DFT results

[Hg(C6H5N3)(OH)(H2O)2]⁺ in aqueous solution, distorted seesaw, singlet, ligand bound by 1 ring N, protonated at ring N; ligand, in any protonation state: benzotriazole by B3LYP-D4/C-PCM with no outer waters -> O–H distance for the bond involving the most positive hydrogen atom 0.970 Å, zero-point energy 439.9 kJ/mol, CN of Hg 4
amorphous In-Ga-Zn oxide (In:Ga:Zn = 2:1:1), In atom (with a share of the trapped electrons; neighbours O at 2.11, 2.17, 2.28, 2.40 and 2.44 Å; nearest metal Zn at 2.81 Å; 2.78 Å from the defect) at interstitial H (charge -1; as a hydroxyl; nearest metals Ga at 2.3 Å, Zn at 2.5 Å, In at 2.7 Å, In at 2.8 Å and Zn at 2.8 Å) by r²SCAN (remark: such values missed their lab check, which had only other elements; a learned potential made the glass; it may ionize in a larger cell; metals trap two of the electrons, and in HSE06 such forms are almost never as stable as charge +1; includes a lasting rearrangement of the glass) -> C_Q (e²qQ/h) of ¹¹⁵In -260 MHz, asymmetry parameter of the nuclear quadrupole interaction 0.45
decomposition of adsorbed RuCl(CO) to adsorbed RuCl and adsorbed CO on the Ru(0001) surface by rev-vdW-DF2 (remark: this method puts whole depositions too far uphill) -> ΔrE for separately adsorbed species 0.06 eV
shorted FeCAP made of (001)-oriented Pca21 Hf0.5Zr0.5O2 and W(110) electrodes, 8 cation layers thick, ordered alloy, bcc W strained to match the film, abrupt interfaces, single domain, polarization relative to cubic fluorite, 1/6 extra O per outermost cation at the top interface, P pointing toward that interface by r2SCAN+rVV10 (remark: the same calculation in HSE06 missed its lab check) -> electron barrier Φe at the interface with negative bound polarization charge 1.62 eV, electron barrier Φe at the interface with positive bound polarization charge 1.88 eV, φBp at the interface where P points from the electrode into the film 3.00 eV, EF − EV at the interface that the polarisation points towards 2.74 eV
breaking of the Si-O bond in a cluster model of SiO2, Si(OSiH3)2(OH)-OSiH3, on reaction with HCl in the aqueous phase, adduct-free direct pathway, 1 M etchant as a preformed complex, 3 added explicit waters by PBE0-D3(BJ)/SMD//B3LYP-D4 (remark: this method missed its lab check; the change with temperature is unreliable) -> log₁₀(k_TST/s⁻¹) per bond (80 °C, [preassociated etchant] = 1 M) -2.6
aqueous equilibrium [MoO(O2)2(OH)(H2O)]⁻ ⇌ [MoO2(O2)2]²⁻ + H2O + H⁺, ligand, in any protonation state: peroxide by r2SCAN-D4/SMD//B3LYP-D4 with 12 explicit outer waters (remark: the same calculation in ωB97M-V/SMD missed its lab check; the method's mean absolute error on like measurements is 2.6 log units) -> −log₁₀ Ka (T = 25 °C) 5.5
SiOₓ (amorphous, x = 1.5, cell formula Si44O66), reaction Si-Si + NH3 → Si-NH2 + H-Si of one molecule with one Si-Si bond, at one 2.42 Å bond picked for a low transition state, with the attacked Si bonded to 2 O and 2 Si, and the leaving Si to 2 O and 2 Si at angles of 102°, 111° and 117° to the bond, in the product by r2SCAN+rVV10 (remark: the glass is a bond-switching model) -> partial charge of the attacked silicon from Bader analysis 2.52 e, atoms-in-molecules (AIM) net charge of the leaving silicon 2.36 e, net atomic charge of the molecule's N from Bader analysis -1.69 e, transferred-H Bader charge -0.65 e
gas-phase dissociative ionization e⁻ + pyrimidine → C4H3N2 (SMILES [c]1cncnc1) + H⁺ + 2 e⁻ by r2SCAN-D4//ωB97X-D3(BJ) -> minimum energy thermochemically required for the reaction at 0 K 18.22 eV
alpha-Al2O3, (V_O + V_O) complex, charge -1, spin 1/2, about Ci symmetry, nucleus: Al with 5 O at 1.88 to 1.98 Å, 2.86 Å from the atom with the most spin, mean of 2 alike by DD-PBE0 on HSE06 geometries (remark: the sign means little, as η is near 1) -> ²⁷Al nuclear quadrupole coupling constant (NQCC) -4.07 MHz
wurtzite AlN containing 16.7 at.% gallium relative to total cations, zero pressure, one Al40Ga8N48 SQS, single-domain state by DFT-LDA (remark: the same calculation in r2SCAN+rVV10 missed its lab check) -> piezoelectric charge constant d33 5.0 pm/V, piezoelectric charge constant d31 -2.2 pm/V, piezoelectric charge constant d15 -3.3 pm/V, piezoelectric strain coefficient d33,f of a laterally clamped film, along c 3.77 pm/V
gas-phase dissociative electron attachment e⁻ + GaMe2(nPr) → GaMe2⁻ + nPr by PBE0-D3(BJ)//ωB97X-D3(BJ) (remark: not checked against measurements) -> minimum energy thermochemically required for the reaction at 0 K 2.04 eV
a-TiO2 (4.1 OH/nm²), HfI4 adsorbed, 1.46 nm² supercell by transition-state theory on rev-vdW-DF2//r2SCAN+rVV10 (remark: not checked against measurements; one patch of a glass that a learned potential made) -> activation energy of non-dissociative desorption at 250 °C (Arrhenius) 1.72 eV, log10 k_des (k_des in s⁻¹) for desorption of the intact molecule at 150 °C -1.9, log10 k_des (k_des in s⁻¹) for desorption of the intact molecule at 250 °C 2.0, log10 k_des (k_des in s⁻¹) for desorption of the intact molecule at 350 °C 4.7, log10 k_des (k_des in s⁻¹) for desorption of the intact molecule at 450 °C 6.6
cubic TiN (space group Fm-3m, cubic), isolated [111] wire in vacuum, 0.48 nm in diameter,, 14 atoms per unit cell, composition Ti7N7 by r²SCAN -> fraction of bulk bonds broken in the ideal cut (bond cutoff 2.54 Å) 43 %, fraction of atoms with CN < CN_bulk in the ideal bulk-truncated structure 86 %
Pca2₁ ZrO2 with 6.25% Gd on cation sites, compensated by vacancies on 1.56% of O sites, +3% biaxial strain relative to the polar phase's (001) plane, lowest-energy orientation for this phase, one Zr30Gd2O63 SQS cell by DFT-LDA (remark: not checked against measurements) -> relative energy (polar Pca2_1 film = 0) -22.7 meV per formula unit
CHC(C)OH adsorbed on Ir(211) by optB88-vdW//rev-vdW-DF2 (remark: the same calculation in rev-vdW-DF2 missed its lab check) -> formation energy taking CH4(g), H2O(g) and H2(g) as reference states 2.52 eV
hydroxylated wurtzite ZnO(0001), with 5.6 bridging OH per nm², surface O atom (bonded to H and 2 Zn; donating an H bond to F; 0.2 Å above the adsorbate-free surface's top heavy atom) beside reacted HF (split into F (on Zn) and H (on O)), coverage 0.92 per nm² by PBEsol ΔSCF on r2SCAN+rVV10 geometries (remark: its lab check passed, but had no case like this; the slab has an unscreened polarization field; the slab's own field lowers the top's lines by roughly 0.2 eV against the substrate's; other products may be lower) -> O 1s BE (vs. E_vac of the adsorbate-free surface, one-point calibration to experiment) 533.71 eV, O 1s core-level shift with respect to the substrate line 0.19 eV